| Crystal | Symmetry | Case | Theory | Remark | Result | measured |
|---|---|---|---|---|---|---|
| HgN₂ | #12 | - | HSEsol+SOC | - | calculated VBM–CBM gap 1.36 eV | - |
| FeNiLi₂ | #99 | - | optPBE-vdW | - | μ_orb of the most magnetic element 0.084 μB | - |
| Y₆P₂SbAs₃ | #8 | - | PET-OMat-S (machine-learned potential) | - | cell volume per atom 24.9 Å^3/atom | - |
| MgY₂ | #139 | - | optB86b-vdW | - | average DOS within approximately ±0.2 eV of the Fermi level 1.450 states/eV per atom; average vF 2.055 10⁵ m/s | - |
| ZnSbAs | #156 | biaxially strained by -1.5% in the (0001) plane | optPBE-vdW | - | average DOS within approximately ±0.2 eV of the Fermi level 0.382 states/eV per atom; average vF 8.973 10⁵ m/s; E_strained − E_unstrained 2.832 meV/atom; mean in-plane stress σ∥ (positive = tensile) -1.345 GPa | - |
| CuAlSnSe₄ | #74 | - | EV93 | - | median photon energy hν for optical transitions 4.035 eV | - |
| WTeO₆ | #191 | biaxially strained by -1.2% in the (11-20) plane | PBE0@PBE | - | calculated VBM–CBM gap 2.87 eV | - |
| Pt2Pd3Si4 | P3m1 | on the lattice of Pt2Ni3Si4 | HISS | doubtful: it relaxed to a cell whose proportions differ from the given one's by over 8% | average DOS within approximately ±0.2 eV of the Fermi level 0.270 states/eV per atom | - |
| SnV2S6 | C2/m | spins ferromagnetic | OFR2 | - | spin polarization ratio near the Fermi energy 59.44 %; maximum atom-resolved spin moment 1.057 μB | - |
| La₂SiO₂ | #139 | - | PBEsol | without LO-TO splitting | ω_max(Γ) 461 cm-1 | - |
| Hf₃Zr₃N₂ | #155 | pressure: 6 GPa | r²SCAN | - | calculated VBM–CBM gap 0.00 eV | - |
| thoreaulite (SnTa₂O₆) | - | - | HSE06 | - | calculated lowest direct band-gap energy E_dir 3.018 eV; median photon energy hν for optical transitions 7.236 eV | - |
| Fe₅Ni₆Ge | #12 | - | HSE06 | doubtful: it includes the strain energy of another functional's geometry | formation energy -0.22 eV atom⁻¹ | - |
| UFeS3 | Cmcm | - | r²SCAN | doubtful: the cell isn't fully relaxed | average DOS within approximately ±0.2 eV of the Fermi level 0.186 states/eV per atom; spin polarization ratio near the Fermi energy 45.61 %; maximum atom-resolved spin moment 3.432 μB | - |
| chalcopyrite AgInSe₂ | - | uniaxial ε_[001] = +2.4%, ε⊥ = 0 | HSE06 | - | calculated VBM–CBM gap 0.97 eV | unstrained AgInSe2 (chalcopyrite, I-42d): band gap = 1.24 eV (direct) |
| AgGaS₂ | #160 | - | PBEsol | - | photon energy at which the absorption coefficient reaches 10 μm⁻¹ 2.222 eV; spectral reflectance at 589 nm 33.12 %; n at 589 nm 3.667; extinction coefficient at 589 nm 0.388; n at 193 nm 2.275; extinction coefficient at 193 nm 2.213 | AgGaS2 (chalcopyrite, I-42d): refractive index = 2.32 |
| Hf₃TiO₈ | #121 | - | HISS+SOC | doubtful: the cell is unstable against strain in DFT | second-order elastic constant C11 427.8 GPa; second-order elastic constant C12 214.5 GPa; second-order elastic constant C13 104.1 GPa; second-order elastic constant C33 359.4 GPa; second-order elastic constant C44 14.67 GPa | - |
| CsSnI₂Br | #47 | Pmmm initial structure | PBEsol | - | formation energy -1.18 eV atom⁻¹ | - |
| La₂AsN | #123 | - | r²SCAN | - | unit-cell parameter a 4.113 Å; unit cell dimension c 5.837 Å; calculated density 6.168 g/cm3; ⟨dNN⟩ 2.908 Å; shortest center-to-vertex distance in the La coordination polyhedron 2.908 Å; distance from La to its farthest first-shell neighbor 2.919 Å | - |
| FeNb₂S₆ | #8 | - | r²SCAN+D3(BJ) | doubtful | orientationally averaged effective hole mass (harmonic average) 2.462 m_0 | - |
| CoRhPtNi | Pmmm | - | PBEsol | - | calculated density 13.66 g/cm3; ⟨dNN⟩ 2.583 Å; unit-cell parameter a 3.575 Å; length of lattice vector b 3.729 Å; unit cell dimension c 3.789 Å; average distance from the Co site to its 12 nearest neighbors 2.615 Å | - |
| Nb₃Co₄Al | #123 | - | PBEsol | - | cell volume per atom 13.0 Å^3/atom | - |
| C₆H₆BrN | #11 | - | rVV10 | - | electron effective mass 3.67 m_0 | - |
| MoPt₄ | #166 | - | r²SCAN | - | bulk modulus B0 271 GPa | - |
| K₃TeO₃F₃ | #146 | - | r²SCAN | - | calculated lowest direct band-gap energy E_dir 3.490 eV | - |
| GeSb₂Te₄ | #166 | biaxially strained by +1.5% in the (0001) plane | PBEsol | - | cell volume per atom 29.2 Å^3/atom | - |
| Pd6Cu2B | Fm-3m | - | HSEsol | - | average DOS within approximately ±0.2 eV of the Fermi level 0.282 states/eV per atom | - |
| C28H16S2 | P21/c | at 3 GPa | r²SCAN+D3(BJ) | - | calculated lowest direct band-gap energy E_dir 2.053 eV | - |
| Na2PbMnP2O8 | P-3m1 | - | revTPSS | - | maximum atom-resolved spin moment 4.485 μB | - |
| Nb₂CoCu | #139 | - | PBEsol | - | bulk modulus B0 195 GPa | - |
| TaCo2 | Fd-3m | +0.75% biaxial strain in the (001) plane | HSE06 | - | net magnetization 0.83 μB per atom | - |
| CSe₂ | #136 | - | r²SCAN+rVV10 | - | unit-cell parameter a 5.542 Å; unit cell dimension c 5.848 Å; calculated density 3.142 g/cm3; ⟨dNN⟩ 1.691 Å | - |